Computed values

BiAlGeO5 (Pbam) / r2SCAN shifted to the HSE06 gap / a-axis refractive index at 589 nm 2.12 / index of refraction for b-polarized light (589 nm) 2.18 / real part of the refractive index for E ∥ c at 589 nm 2.16
KLi4NbO5 (P-1) / r2SCAN+SOC / spin-orbit-induced spin splitting in the valence band 0.00 meV / valence-band spin-splitting coefficient α 0.00 eV Å / SOC-induced conduction-band spin splitting 0.00 meV / spin-splitting strength α in the conduction band 0.00 eV Å
Ba2Mg6Ag3 (P-62m) / r2SCAN meta-GGA / spectral width of the indefinite-permittivity range 0.00 eV / average interband contribution to Im(ε) in the 800–2500 nm range 41
ZrV8W3 (P3m1) / r2SCAN meta-GGA / modulus of rigidity 78.3 GPa / Young's modulus E 210 GPa / Poisson ratio 0.34 / density 9.93 g/cm^3 / bulk modulus of elasticity 218 GPa / Ranganathan–Ostoja-Starzewski anisotropy index 0.07
Mg2CoNiAs2 (Ibam) / r2SCAN meta-GGA / magnitude of the Co quadrupole coupling constant 27.3 MHz / position of the highest-frequency peak in the cobalt NQR spectrum 5.63 MHz / principal EFG component V_zz at the Ni site -1.45 ×10²¹ V/m² / asymmetry parameter η of the Ni EFG tensor 0.67 / magnitude of the Ni quadrupole coupling constant 5.69 MHz / position of the highest-frequency peak in the nickel NQR spectrum 3.05 MHz
Mg5Cu6Zn (Immm) / r2SCAN meta-GGA / average QTAIM atomic volume of Mg 5.8 Å^3 / average QTAIM atomic volume of Cu 22.2 Å^3 / average QTAIM atomic volume of Zn 14.1 Å^3
La2MgIrO6 (R-3) / r2SCAN meta-GGA / atomic volume 12.3 Å^3/atom
TaCu5Au4 (P4/mmm) / r2SCAN meta-GGA / bandgap calculated with spin–orbit coupling (SOC) 0.00 eV
SbO(AsO4) (P2_12_12_1) / r2SCAN meta-GGA / modulus of rigidity 45.7 GPa / Young's modulus E 112 GPa / Poisson ratio 0.22 / density 4.61 g/cm^3 / bulk modulus of elasticity 64.6 GPa / Ranganathan–Ostoja-Starzewski anisotropy index 1.5
VNi2Cu (P4/mmm) / r2SCAN meta-GGA / formation energy -0.08 eV/atom
Co3Al (Cmcm) / r2SCAN meta-GGA / ω_p 5.90 eV / rms band velocity at the Fermi level 4.69 ×10⁵ m/s / λ × ρ_0 9.38 ×10⁻¹⁶ Ω m² / ω_p,min 5.54 eV / maximum plasma energy ħω_p 6.08 eV / ρλ along the most favorable axis 8.76 ×10⁻¹⁶ Ω m²
K2TcI6 (P2_1/c) / r2SCAN+rVV10 shifted to the HSE06 gap / refractive index at 50° from [001] at a wavelength of 589 nm 2.97 / index of refraction for b-polarized light (589 nm) 3.08 / refractive index at 589 nm in a direction 15° from the a axis 3.10
Cs2ZnPb (Cmcm) / r2SCAN shifted to the HSE06 gap / a-axis refractive index at 589 nm 2.69 / index of refraction for b-polarized light (589 nm) 4.44 / real part of the refractive index for E ∥ c at 589 nm 3.77
BaMg5Pd2 (Immm) / r2SCAN meta-GGA / principal EFG component V_zz at the Ba site 6.71 ×10²¹ V/m² / asymmetry parameter η of the Ba EFG tensor 0.71 / magnitude of the Ba quadrupole coupling constant 38.3 MHz / position of the highest-frequency peak in the barium NQR spectrum 20.7 MHz / principal EFG component V_zz at the Pd site -3.06 ×10²¹ V/m² / asymmetry parameter η of the Pd EFG tensor 0.51
LuBiO4 (P2_1/c) / r2SCAN meta-GGA / conduction-band effective mass at 4° from the c axis 0.40 mₑ / effective electron mass m*_e (⊥ to that direction) 0.36 mₑ
Ba(BF4)(PF6) (P-62m) / r2SCAN meta-GGA / density 3.18 g/cm^3
Hf2ZrNiPd3As4 (Pm) / r2SCAN meta-GGA / Bader partial charge averaged over Hf sites 1.69 e / Bader partial charge averaged over Zr sites 1.72 e / Bader partial charge averaged over Ni sites -0.17 e / Bader partial charge averaged over Pd sites -0.45 e / Bader partial charge averaged over As sites -0.89 e
Li3VCl6 (C2) / r2SCAN+U / average QTAIM atomic volume of Li 3.6 Å^3 / average QTAIM atomic volume of V 9.3 Å^3 / average QTAIM atomic volume of Cl 29.9 Å^3
Sr2S (P4/nmm) / r2SCAN+rVV10 / density 3.16 g/cm^3
ThCr2Si2-type BaPd2As2 / r2SCAN meta-GGA / number of electrons in occupied 4p states per As atom 3.8 / E_F-referenced center of mass of the occupied As 4p partial DOS -3.46 eV
CaPdCu2Si (Imm2) / r2SCAN meta-GGA / elastic modulus c44 44.3 GPa / elastic modulus c55 41.3 GPa / elastic modulus c66 40.5 GPa
K2PaNpTe4 (P2/m) / r2SCAN+rVV10 / atomic volume 36.0 Å^3/atom
Y4ZrP5 (I4/mmm) / r2SCAN meta-GGA (remark: metallic, and in good metals electrons carry most of the heat) / B/G 1.41 / longitudinal wave speed c_L 6.49 km/s / S-wave velocity V_S 3.92 km/s / average elastic wave velocity v_m 4.33 km/s / Debye temperature T_D 461 K / κ_min 1.0 W/(m K)
FePd3Pt12 (P4/mmm) / r2SCAN meta-GGA / density of electronic states at ε_F 1.23 per eV per atom
ScMg3Ni4 (P4/mmm) / r2SCAN meta-GGA / atomic volume 14.3 Å^3/atom
La5AsS4 (I4/mmm) / r2SCAN+rVV10 / number of electrons in occupied 5d states per La atom 2.0 / number of electrons in occupied 4f states per La atom 0.2 / E_F-referenced center of mass of the occupied La 4f partial DOS -2.39 eV / number of electrons in occupied 4s states per As atom 1.4 / E_F-referenced center of mass of the occupied As 4s partial DOS -10.52 eV / number of electrons in occupied 4p states per As atom 3.7
La2Cu4Ga3Ge (P-4m2) / r2SCAN meta-GGA / interband contribution to ε_2 at 0.5 eV 83 / interband contribution to ε_2 at 0.75 eV 42 / interband contribution to ε_2 at 1 eV 28 / interband contribution to ε_2 at 1.25 eV 18 / interband contribution to ε_2 at 1.5 eV 22 / interband contribution to ε_2 at 2 eV 16
GeF3 (Fm-3m) / r2SCAN meta-GGA / number of electrons in occupied 4s states per Ge atom 1.2 / occupied Ge 4s band centre relative to the VBM -4.73 eV / number of electrons in occupied 4p states per Ge atom 0.7 / occupied Ge 4p band centre relative to the VBM -5.28 eV / number of electrons in occupied 2p states per F atom 5.6 / occupied F 2p band centre relative to the VBM -3.55 eV
Ba3Pt2Sb3 (Cmcm) / r2SCAN+rVV10 / number of electrons in occupied 5p states per Sb atom 4.1 / E_F-referenced center of mass of the occupied Sb 5p partial DOS -2.59 eV
Rb2EuBr5 (Pnma) / r2SCAN+rVV10 / atomic volume 33.2 Å^3/atom
Pd8GeAs2 (C2/m) / r2SCAN meta-GGA / density of electronic states at ε_F 0.36 per eV per atom
Cu2CoO4 (Fd-3m) / r2SCAN+U / threshold photon energy ħω_ib for interband absorption 1.00 eV / solar absorptivity of the opaque material 60 % / visible light transmittance of a 10 nm film 31 % / average interband contribution to Im(ε) in the 800–2500 nm range 2.3